{"formula": "K4TeO5", "sg": "I4", "xc": "Boltzmann equation in r2SCAN", "mean width of the phonons, as a share of their frequency, at 300 K by the Boltzmann equation in r2SCAN [%]": 8.13}
{"formula": "Mn5PdS8", "sg": "C2/m", "case": "temperature: 300", "xc": "Boltzmann equation in r2SCAN", "mean width of the phonons, as a share of their frequency, at 300 K by the Boltzmann equation in r2SCAN [%]": 1.91, "share of the lattice thermal conductivity that is tunnelling between modes at 300 K by the Boltzmann equation in r2SCAN [%]": 5.37}
{"formula": "Ag2GeS3", "sg": "Cmc2_1", "xc": "Boltzmann equation in r2SCAN+rVV10", "mean width of the phonons, as a share of their frequency, at 300 K by the Boltzmann equation in r2SCAN [%]": 19.30}
{"formula": "cesium scandium double molybdate", "sg": "P-3m1", "xc": "Boltzmann equation in r2SCAN", "mean width of the phonons, as a share of their frequency, at 300 K by the Boltzmann equation in r2SCAN [%]": 19.13}
{"formula": "Dy2Zr2O7", "sg": "Fd-3m", "xc": "Boltzmann equation in r2SCAN", "mean width of the phonons, as a share of their frequency, at 300 K by the Boltzmann equation in r2SCAN [%]": 18.51}
{"formula": "MnPt2Se6", "sg": "P-31m", "case": "temperature: 300", "xc": "Boltzmann equation in r2SCAN+rVV10", "remark": "relaxed again to a c axis 9% shorter than its try's", "mean width of the phonons, as a share of their frequency, at 300 K by the Boltzmann equation in r2SCAN [%]": 0.48, "share of the lattice thermal conductivity that is tunnelling between modes at 300 K by the Boltzmann equation in r2SCAN [%]": 0.87}
{"formula": "Ag2CdGeSe4", "sg": "I-4", "case": "temperature: 300", "xc": "Boltzmann equation in r2SCAN", "mean width of the phonons, as a share of their frequency, at 300 K by the Boltzmann equation in r2SCAN [%]": 8.10}
{"formula": "Ca2LaAuF8", "sg": "I4/mmm", "xc": "Boltzmann equation in r2SCAN", "mean width of the phonons, as a share of their frequency, at 300 K by the Boltzmann equation in r2SCAN [%]": 8.80}
{"formula": "LaAg3S3", "sg": "R-3", "xc": "Boltzmann equation in r2SCAN", "mean width of the phonons, as a share of their frequency, at 300 K by the Boltzmann equation in r2SCAN [%]": 12.46}
{"formula": "Ag3PS4", "sg": "Pmn21", "xc": "Boltzmann equation in r2SCAN", "mean width of the phonons, as a share of their frequency, at 300 K by the Boltzmann equation in r2SCAN [%]": 17.05}
{"formula": "Ca2Mn3O8", "sg": "C2/m", "case": "temperature: 300", "xc": "Boltzmann equation in r2SCAN", "mean width of the phonons, as a share of their frequency, at 300 K by the Boltzmann equation in r2SCAN [%]": 0.90, "share of the lattice thermal conductivity that is tunnelling between modes at 300 K by the Boltzmann equation in r2SCAN [%]": 2.00}
{"formula": "Cd2FeSbO6", "sg": "P2_1/c", "case": "temperature: 300", "xc": "Boltzmann equation in r2SCAN", "mean width of the phonons, as a share of their frequency, at 300 K by the Boltzmann equation in r2SCAN [%]": 3.19, "share of the lattice thermal conductivity that is tunnelling between modes at 300 K by the Boltzmann equation in r2SCAN [%]": 13.13}